First-principles data

1. amorphous SiO2 with 4.1 OH per nm², intact adsorbed SiMe3(OMe), coverage 0.69 per nm²: r2SCAN on r2SCAN+rVV10 geometries (remark: one small patch, and a learned potential made the glass; the surface is metastable, as it has a lower form) vacuum-level shift upon adsorption (vs. the adsorbate-free surface) -0.08 eV